CdC7H2O6·3H2O (space group P1), holes by r2SCAN + SOC => Seebeck coefficient at 600 K (doping 1e+18 per cm³) 765 μV/K, Seebeck coefficient at 600 K (doping 1e+19 per cm³) 567 μV/K, Seebeck coefficient at 600 K (doping 1e+20 per cm³) 369 μV/K, Seebeck coefficient at 600 K (doping 1e+21 per cm³) 172 μV/K
MgNb₃O₈ (space group Cm, no. 8) by PBEsol+U => elastic constant (C11) 211 GPa, elastic constant (C12) 113 GPa, elastic constant (C13) 93.1 GPa, elastic constant (C22) 316 GPa, elastic constant (C23) 77.3 GPa, elastic constant (C33) 290 GPa
Mg₂Al₂Se₄S (space group P-3m1, no. 164) by r2SCAN+rVV10 => rms displacement at 298 K (Mg, c) 0.118 Å, rms displacement at 298 K (Mg, perpendicular to c) 0.114 Å, rms displacement at 298 K (Al, c) 0.107 Å, rms displacement at 298 K (Al, perpendicular to c) 0.100 Å, rms displacement at 298 K (Se, c) 0.106 Å, rms displacement at 298 K (Se, perpendicular to c) 0.103 Å
CsTeF5 (space group Pnma) by DFT-r2SCAN => vibrational free energy (50 K) 41 meV/atom, vibrational free energy (100 K) 35 meV/atom, vibrational free energy (200 K) 14 meV/atom, vibrational free energy (298 K) -17 meV/atom, vibrational free energy (600 K) -152 meV/atom, vibrational free energy (1000 K) -388 meV/atom
SnNbF7 (space group P21/m), holes by r2SCAN + SOC => Seebeck coefficient at 600 K (doping 1e+18 per cm³) 797 μV/K, Seebeck coefficient at 600 K (doping 1e+19 per cm³) 599 μV/K, Seebeck coefficient at 600 K (doping 1e+20 per cm³) 400 μV/K, Seebeck coefficient at 600 K (doping 1e+21 per cm³) 199 μV/K
SrCaTi₂O₆ (space group Pmc2₁, no. 26) by DFT-r2SCAN => volume 11.6 Å³ per atom
V₃Al (space group Pm-3n, no. 223) by DFT-r2SCAN => vibrational free energy (50 K) 41 meV/atom, vibrational free energy (100 K) 39 meV/atom, vibrational free energy (200 K) 26 meV/atom, vibrational free energy (298 K) 3 meV/atom, vibrational free energy (600 K) -108 meV/atom, vibrational free energy (1000 K) -314 meV/atom
BaLa₂(TeO₆)(O₂) (space group P-1, no. 2) by DFT-r2SCAN => rms displacement along one axis at 0 K (Ba) 0.042 Å, rms displacement along one axis at 0 K (La) 0.033 Å, rms displacement along one axis at 0 K (Te) 0.031 Å, rms displacement along one axis at 0 K (O) 0.065 Å
Cs₂NaSmCl₆ (space group Fm-3m, no. 225) by r2SCAN+rVV10 => formation energy -2.52 eV per atom
MgNi₂O₄ (space group I4₁/a, no. 88) by r2SCAN+U => isochoric specific heat at 298 K 0.614 J/(g K)
PrBi₂O₄I (space group P4/mmm, no. 123), conduction-band electrons by r2SCAN + SOC => Seebeck coefficient at 900 K (doping 1e+18 per cm³) -482 μV/K, Seebeck coefficient at 900 K (doping 1e+19 per cm³) -287 μV/K, Seebeck coefficient at 900 K (doping 1e+20 per cm³) -116 μV/K
MgSb₂S₄ (space group C2/m, no. 12), at 600 K by r2SCAN+rVV10 => cubic forces at classical thermal displacements percent of harmonic 25, four phonon percent of heat carrying phonons scattering 11, tunnelling percent of conductivity 14